Within PBEsol, with the gap widened to HSE06's, ordered Sb2Se1.5S1.5 in P2_1/m is found to have an optical dielectric constant ε∞ with the gap opened to match HSE06 of 12.2 and a static dielectric constant with the band gap corrected to the HSE06 value of 64.9.
Within r2SCAN, Al2MnCr3 in P4mm is found to have a magnetic moment per atom of 0.11 μB per atom.
W7Hf in Im-3m was studied in Ziman's formula (on r2SCAN's electron-phonon coupling, with PBEsol's spin-orbit correction), where its phonon-limited TCR at room temperature (r2SCAN, including any SOC correction) equals 0.366 % per K.
Hf3Zr5N8 in P-6m2 was studied in r2SCAN, Reuss's bound at 300 K, where its BR (300 K, r2SCAN) equals 257.3 GPa.
Within r2SCAN, V2SiO5 in P-1 (remark: the magnetic order is undecided) is found to have a magnetic moment per atom of 0.00 μB per atom.
Within PBEsol, Ta5Si3N in P63/mcm is found to have a formation energy per atom of -0.79 eV per atom.
As measured, CaO (Fm-3m) has a longitudinal speed of sound of 8.211 km/s (rock salt, 298 K, Hill average of single-crystal constants, pulse ultrasonics), a transverse speed of sound of 4.905 km/s (300 K, isotropic average from elastic moduli) and a Debye temperature of 673 K (298 K, from elastic constants, sound velocities). B1 CaO was studied in r2SCAN, from the elastic constants, where its polycrystalline longitudinal sound velocity equals 8.19 km/s, its S-wave velocity VS of the polycrystalline aggregate equals 4.93 km/s and its elastic Debye temperature equals 677 K.
LaCN2F in Cmcm was studied in HSE06, where its theoretical lowest direct bandgap equals 3.97 eV, its theoretical fundamental gap including spin–orbit effects equals 3.97 eV, its mass density equals 4.96 g/cc and its energy relative to the most stable decomposition products equals -5 meV/atom.
Ga3AsTe2Se in Cm was studied in rev-vdW-DF2, where its formation energy per atom equals -0.35 eV per atom.
Within r2SCAN0, Ba2LuTaO6 in Fm-3m is found to have a V/N of 14.6 A^3/atom.
Zn4Ba3 in Immm was studied in r2SCAN, where its V/N equals 33.0 A^3/atom.
Within r2SCAN, MgSc2O in R-3m is found to have a magnetic moment per atom of 0.00 μB per atom.
Within r2SCAN, the (100) surface of Fe6VTi in P4/mmm is found to have a surface energy of 2.45 J/m2.
Within Boltzmann equation in r2SCAN+U, double perovskite CuSr2TeO6 is found to have a wave-like tunneling fraction of the lattice thermal conductivity at room temperature from the Boltzmann transport equation with r2SCAN+U of 12.56 % and an average phonon linewidth-to-frequency ratio at room temperature from the Boltzmann transport equation with r2SCAN+U of 4.03 %.
Sn2Ti6O in I4/mmm was studied in r2SCAN, for the best-conducting or the mean polarisation (remark: above a zero of ε1 at 0.35 eV that is too damped to count), where its lowest plasmon energy (best-conducting or mean polarization) equals 8.57 eV.
Within PBEsol, with independent particles, MgHg12 in Im-3 (gap: HSE06, wavelength: 248, period: 100, width: 30, height: 150) is found to have a n (film, λ = 248 nm) of 0.38 and a k (film, λ = 248 nm) of 1.81.
Within r2SCAN, the (10-13) surface of GaV2N in P6_3/mmc is found to have an electron work function of 4.17 eV.
Fe4Sr4O11 in Cmmm was studied in Meep, on r2SCAN with the gap of HSE06, where its wire-grid PER at 365 nm equals 17.1 dB and its wire-grid transmission for the passed polarisation at 365 nm equals 71 %.
Ga4Al2O9 in P-3c1 was studied in Boltzmann equation in the hybrid HSE06, where its wave-like tunneling fraction of κL at room temperature from the Boltzmann transport equation with HSE06 equals 6.44 %, its κph anisotropy ratio (max/min, 300 K, HSE06-BTE) equals 1.32, its smallest eigenvalue of κ_lat (HSE06, phonon BTE, T = 300 K) equals 10.90 W/(m K), its avg. phonon linewidth/frequency (300 K, BTE, HSE06) equals 1.60 % and its κl,avg (HSE06, T = 300 K) equals 12.04 W/(m K).
Ca4ZnFe3Si8O24 in P2 was studied in time-dependent r2SCAN, where its energy loss at the strongest EEL peak by time-dependent density functional theory equals 23.6 eV.
SnMg3Cs2P4 in Cm was studied in r2SCAN, where its magnetic moment per atom equals 0.00 μB per atom.
Within PBE0, Sn3TiCa4Si4O20 in P-1 is found to have a mass density of 4.28 g/cc and an energy relative to the most stable decomposition products of 3 meV/atom.
Within r2SCAN, the (100) surface of ordered Sr0.25Ca0.75O in Cmmm is found to have a surface energy of 0.71 J/m2.
BaAg4Te3 in Cmcm was studied in HSEsol, where its V/N equals 27.3 A^3/atom.